Within r2SCAN+U, cubic Mn3(AsO4)2 [P4332] is found to have a calculated min. direct gap of 1.95 eV. Within r2SCAN+rVV10, orthorhombic CsCuTiTe3 [Cmcm] is found to have a net magnetic moment μ of 0.00 μ_B/atom.